Calculations on TaZr<sub>2</sub>S<sub>6</sub> (P-3m1) with optB88-vdW yield a near-Fermi-level density of states (DOS, window half-width ≈ 0.2 eV) of 0.323 states/eV per atom. With PBEsol, we obtain for VNbMoP<sub>3</sub> (R3) (remark: without LO-TO splitting) an ω<sub>max</sub>(Γ) of 420 cm-1. With optB88-vdW, we obtain for Cd6S5Se (P31m) (remark: doubtful: it includes the strain energy of another functional's geometry) a ΔE<sub>f</sub> of -0.73 eV per atom. With PBEsol, we obtain for PbGe<sub>7</sub> (I-42m) an atomic volume of 24.8 Å3/atom. With PBEsol+U, we obtain for MgCr<sub>2</sub>O<sub>5</sub> (Cmcm) a magnetic moment per atom of 0.50 μB per atom. Calculations on Zn<sub>2</sub>PbSiN<sub>4</sub> (Pm) with r2SCAN yield a density ρ of 6.886 g/cc, an average nearest-neighbor distance of 1.880 Å, a lattice constant a of 5.354 Å, a unit cell dimension b of 3.227 Å, a lattice constant c of 5.892 Å and an angle between the a and c axes of the conventional cell of 90.79 deg. With r2SCAN, we obtain for Ga<sub>2</sub>Al<sub>2</sub>As<sub>3</sub>Bi (Fmm2) an atomic volume of 24.9 Å3/atom. With CAM-B3LYP, we obtain for Ge5Si3 (Amm2) a calculated smallest valence-to-conduction band gap at the same k-point of 3.472 eV. Calculations on TiPdIn (Cmcm) with r2SCAN yield an atomic volume of 17.3 Å3/atom. With BLYP, we obtain for RuCo<sub>2</sub>NiSi<sub>8</sub> (P4/mmm) (remark: doubtful) a near-Fermi-level density of states (DOS, window half-width ≈ 0.4 eV) of 0.354 states/eV per atom. With WC, we obtain for NiAl<sub>7</sub> (Fm-3m) (remark: doubtful: the k-mesh, or the interpolation on it, may be too coarse) a near-Fermi-level density of states (DOS, window half-width ≈ 0.2 eV) of 0.471 states/eV per atom. Calculations on InGaBP<sub>3</sub> (P3m1) (-2% uniaxial strain along [0001]) with r2SCAN+D3(BJ) yield a calculated smallest valence-to-conduction band gap at the same k-point of 0.382 eV.